{"formula": "PtNi2", "sg": "C2/m, monoclinic", "xc": "MEAM (force field)", "V/N [Å3/atom]": 12.3}
{"formula": "Ca2ZnNSb", "sg": "P2_1/m, monoclinic", "xc": "MACE-MPA-0 (machine-learned potential)", "V/N [Å3/atom]": 21.9}
{"formula": "NiAs-type BaO", "sg": "P63/mmc", "xc": "SevenNet-0+D3(BJ) (machine-learned potential)", "V/N [Å3/atom]": 21.2}
{"formula": "In4Al2N3AsP2", "sg": "R3, rhombohedral", "xc": "PET-OMat-S (machine-learned potential)", "V/N [Å3/atom]": 19.0}
{"formula": "CoCuAl", "sg": "P2_1/m, monoclinic", "xc": "DFT-PBEsol", "V/N [Å3/atom]": 12.0}
{"formula": "In3La2YGa3", "sg": "Amm2", "xc": "PET-OMAD-S (machine-learned potential)", "V/N [Å3/atom]": 23.8}
{"formula": "Cr4AgZnSe8", "sg": "F-43m, cubic", "xc": "DFT-PBEsol", "V/N [Å3/atom]": 20.4}
{"formula": "Nb5Pt4Cu", "sg": "P4/mmm", "xc": "DFT-PBEsol", "V/N [Å3/atom]": 15.6}